Q: What does rev-vdW-DF2 give for the band of the antisymmetric Ge-H stretch of GeH3 bonded to Ge (2 modes per cell) at the reacting site after the step Ge2H6(g) → Ge2H5* + H* (at the two atoms of one dimer (bare Ge and bare Ge)) on otherwise H-covered Si(001)-2×1 (2.4 nm² cell) (remark: the product may have lower forms)?
A: The average length of the bonds undergoing the stretching vibration is 1.540 Å.

Q: What does LAK on r²SCAN geometries give for an O atom (bonded to 1 In and 2 Zn; 3.82 Å from the defect) at interstitial H (charge +1; as a hydroxyl; nearest metals In at 2.5 Å, In at 2.5 Å, In at 2.8 Å, In at 3.0 Å and In at 3.3 Å) in a-InGaZnO (In:Ga:Zn = 4:1:1) (remark: such values missed their lab check; a learned potential made the glass)?
A: The electric quadrupole coupling constant C_Q of the O-17 nucleus is 5.10 MHz.

Task: estimate the HSE06 on r²SCAN+rVV10 geometries result for 2H-MoTe2 (P63/mmc) with 6.25% of the Te atoms replaced by N (1.6×10²¹ cm⁻³) (bulk layered host at its undoped r2SCAN+rVV10 lattice constants, regularly spaced neutral dopants, without spin-orbit effects) (remark: not checked against measurements).
Answer: Ev(doped) − Ev(undoped) for the lowest sublevel of the split edge -0.334 eV, spectral weight of the lowest sublevel of the split valence band edge 64 %, doping-induced shift of the second-lowest sublevel of the split valence band edge 1.583 eV, VBM spectral weight (second split component from the bottom) 11 %, shift of the third-lowest valence-band-edge sublevel upon doping 1.978 eV and spectral weight of the third-lowest split valence-band-edge level 11 %

Task: estimate the r²SCAN+rVV10 result for the reaction O-H* + SiH3(NiPr2) → O-SiH3* + HNiPr2 (first ligand exchange) on O-terminated TiN(111) (O in all next-layer N positions) with H on one O in three (surface supercell of 0.93 nm²).
Answer: length of the newly formed Si-O bond in the product 1.66 Å

Task: estimate the r²SCAN with HSE06 band edges result for Be on Ti's site in tetragonal PbTiO3 [P4mm] (in the growth that favours it most, with chemical potentials relative to the elements of -4.85 eV for Be and -8.05 eV for Ti) (remark: not checked against measurements).
Answer: formation energy in the 0 charge state with the Fermi level at the valence band maximum 3.04 eV, formation energy in the -2 charge state with the Fermi level at the valence band maximum 3.93 eV and formation energy with the Fermi level at midgap 0.88 eV

Q: What does r2SCAN meta-GGA give for a Ga atom (bonded to 5 O; 3.70 Å from the defect) at interstitial H (charge -1; as a hydroxyl; nearest metals Zn at 2.2 Å, Ga at 2.2 Å, In at 2.7 Å, Zn at 2.8 Å and Ga at 3.1 Å) in a-InGaZnO (In:Ga:Zn = 1:2:1) (remark: such values missed their lab check; a learned potential made the glass; metals trap two of the electrons, and in HSE06 such forms are almost never as stable as charge +1)?
A: The nuclear quadrupole coupling constant C_Q of ⁷¹Ga is 19.2 MHz and the asymmetry parameter of the nuclear quadrupole interaction is 0.37.

Task: estimate the r²SCAN ΔSCF on r²SCAN+rVV10 geometries result for an O atom (in CHO2; bonded to C, and to La of the surface; accepting 3 H bonds from O) of reacted HCOOH (split into CHO2 (on La) and H (on O)) on hydroxylated hexagonal La2O3(0001) with a surface OH concentration of 10.0 × 10¹⁴ cm⁻² (coverage 0.83 × 10¹⁴ cm⁻²) (remark: its lab check passed, but had no case like this; one of several forms of this termination; the surface is metastable, as it has a lower form; other products may be lower; a little less sure, as it converged slowly).
Answer: binding energy Eb of the oxygen 1s level with respect to the vacuum level of the surface without adsorbates (calibrated to one measured line) 535.17 eV

Task: estimate the PBEsol ΔSCF on r²SCAN geometries result for the Al-Sr pair (Al_Zr–Sr_Zr) in monoclinic ZrO2 (charge -3, atom: Al with 6 O at 1.81 to 2.17 Å, part of the defect) (remark: such values missed their lab check, which had only other elements).
Answer: Al 2p core-level shift with respect to Al_Zr in the -1 charge state -0.61 eV

Task: estimate the LAK on r²SCAN geometries result for an O atom (bonded to 3 Ga at 1.83 to 1.89 Å) in a-InGaZnO (In:Ga:Zn = 3:2:1) (melt-quench model no. 5, without defects) (remark: such values missed their lab check; a learned potential made the glass).
Answer: electric quadrupole coupling constant C_Q of the O-17 nucleus 4.82 MHz

Task: estimate the HSE06 hybrid DFT result for V_O with added N near the a-Al2O3/a-InGa3Zn2O8 interface (1.2 Å into the a-Al2O3 from interface 1) (remark: one site in one model; the passivant doesn't stay bonded at the defect).
Answer: net spin moment of the cell at charge +5 0.00 μ_B, d_min of the N atom (bond to O, q = +5) 1.197 Å and atomic charge of N in the intrinsic atomic orbital basis, charge state +5 0.36 e

Q: What does rev-vdW-DF2 give for the reaction TiBr4* → TiBr3* + Br* on Al-terminated Al3Ti(110) precovered with 3.6 CH3CH(CH2)CH3 per nm² (1.4 nm² cell) (remark: this method missed its lab check on clean surfaces' barriers; the layer rearranges into a higher form than its reference, and a lower one may exist; it binds differently on the clean surface; the clean surface's value is doubtful)?
A: The ΔΔE_TS (covered − clean, each vs. gas phase) is 2.39 eV.

Task: estimate the PBEsol on HSE06 geometries result for Nb on Al's site in alpha-Al2O3 [R-3c] (charge 0, spin 1, about C3 symmetry, nucleus: Al with 6 O at 1.84 to 2.00 Å, 3.49 Å from the atom with the most spin, mean of 3 alike).
Answer: ²⁷Al quadrupolar coupling constant -4.78 MHz and Voronoi spin population of the atom 0.005 electrons

Q: What does HSE06 on r²SCAN geometries give for a Zn atom (bonded to 4 O; 3.34 Å from the defect) at interstitial H (charge -1; as H on metal; nearest metals Ga at 1.5 Å, Ga at 2.7 Å, Ga at 2.8 Å, Ga at 3.2 Å and Zn at 3.3 Å) in underdense amorphous InGaZnO4 of density 5.53 g/cm³ (remark: such values missed their lab check; a learned potential made the glass; usually not the lowest form at this charge; includes a lasting rearrangement of the glass)?
A: The electric quadrupole interaction constant C_Q(⁶⁷Zn) is -20.8 MHz.

Task: estimate the r²SCAN+rVV10 result for polar orthorhombic (Pca21) HfO2 with La on 6.25% of the cation sites and compensating vacancies on 1.56% of the O sites (clamped to the polar phase's (001) plane at +3% biaxial strain, in its own lowest orientation, one quasi-random Hf30La2O63 cell) (remark: not checked against measurements).
Answer: ΔE relative to the polar Pca2_1 film -27.1 meV per formula unit

Q: What does DD-RSH-CAM give for Cl at an interstitial site in ZnMgSe2 [P-4m2, tetragonal] (alloy with an ordered atomic arrangement) (remark: a lower state may be missing; a further charge may be stable; this method missed its lab check)?
A: The lower end of the stable charge-state range is -1 e.

Task: estimate the HSE06 hybrid DFT result for zinc on the hafnium site near the interface of a-HfO2 on a-In3GaZn2O8 (at a depth of 2.5 Å in amorphous HfO2 from interface 2, 7-fold coordinated by O) (remark: one site in one model).
Answer: net spin moment of the cell at charge -1 1 μ_B, d_min of the Zn atom (bond to O, q = -1) 2.021 Å, atomic charge of Zn in the intrinsic atomic orbital basis, charge state -1 1.54 e and Hirshfeld spin population of the most spin-polarized atom, O, charge state -1 0.55 μ_B